formula  space group  system  method  remark  result
monoclinic HfO2  P21/c  Si on Hf's site next to Sn on Hf's site, charge +1, spin 1/2, about C1 symmetry, nucleus: O with 1 O at 2.14 Å and 3 Hf at 2.14 to 2.18 Å, with the most spin  PBEsol on HSE06 geometries  -  isotropic hyperfine parameter a for ¹⁷O -51.1 MHz; A_dip(¹⁷O) (A∥ = A_iso + 2A_dip) -80.2 MHz; ¹⁷O quadrupole coupling constant -6.69 MHz; net unpaired spin inside the atomic Voronoi polyhedron 0.506 electrons
alpha-Al2O3  R-3c  Ru on Al's site, charge +2, spin 3/2, about C3 symmetry, nucleus: O with 4 Al at 1.85 to 2.00 Å, 3.48 Å from the atom with the most spin, mean of 3 alike  r2SCAN on HSE06 geometries  in a test radical the isotropic part was over 25% off the all-electron value  isotropic hyperfine parameter a for ¹⁷O -0.86 MHz; A_dip(¹⁷O) (A∥ = A_iso + 2A_dip) -0.66 MHz